Computed values

Within transition-state theory on r2SCAN+rVV10, HfCl4 adsorbed on a full inhibitor layer of trichloro(propyl)silane (bound by Si(nPr)Cl3 + H* → SiC3H7Cl2* + HCl; 2.6 per nm²), less one molecule per cell, on amorphous Si3N4 with 4.3 NH2 and 4.3 NH per nm² (1.16 nm² cell) (remark: not checked against measurements; one patch of a glass that a learned potential made; the slab has a lower form; with estimated vibrations) is found to have a log10 of the rate constant of molecular desorption in s⁻¹ (150 °C) of 12.4.
Be_i in β-Ga2O3 (in the lowest form on its migration path) was studied in r2SCAN (remark: not checked against measurements), where its lowest principal value of the elastic dipole (positive if it expands the crystal) (charge +2, Fermi level at the valence band top) equals -1.3 eV, its middle principal value of the elastic dipole (positive if it expands the crystal) (charge +2, Fermi level at the valence band top) equals 2.8 eV and its highest principal value of the elastic dipole (positive if it expands the crystal) (charge +2, Fermi level at the valence band top) equals 9.3 eV.
90° Shockley partial dislocation with an O interstitial in Si [Fd-3m, #227] (Burgers vector 1/6⟨112⟩, line along ⟨110⟩, glide plane (111), core structure: glide set, with the double-period reconstruction, one defect per 15.4 Å of line) was studied in dielectric-dependent r2SCAN hybrid on r2SCAN geometries (remark: the same calculation in r2SCAN missed its lab check; may be wrong, to judge by measurements), where its binding energy to the dislocation (positive if they attract, charge 0) equals 1.09 eV.
Within PBEsol ΔSCF on r2SCAN+rVV10 geometries, a Ru atom (bonded to 7 C) of intact adsorbed tricarbonyl(1,3-cyclohexadiene)ruthenium on hydroxylated monoclinic HfO2(-111), with 2.3 terminal OH and 2.3 bridging OH per nm² (coverage 0.76 per nm²) (remark: its lab check passed, but had no case like this; its calibration, in a metal, may not carry over; less sure for a transition metal in a compound) is found to have a core-level Ru 3d5/2 binding energy (from the vacuum level of the adsorbate-free surface, calibrated to one measured line) of 286.99 eV.